First-principles data

Cd-Ta compound Cd2Ta3 (P4/mbm) by PBEsol => ρ 13.75 g cm⁻³, ⟨dNN⟩ 2.722 Å, unit-cell parameter a 7.530 Å, unit-cell parameter c 3.270 Å, d_avg (Cd site to first-shell neighbours) 2.649 Å
Pt3CoSi4 (P21/m) by TPSS => calculated energy gap 0.00 eV
Sc-Ru-Pd compound ScRuPd (Imma) by MACE-MPA-0 (machine-learned potential) => lowest optical phonon frequency at Γ (imaginary shown as negative) -42.79 1/cm
B2NP (P3m1), +1% uniaxial strain along [0001] by GW (G0W0 from PBE) => calculated smallest direct gap 1.759 eV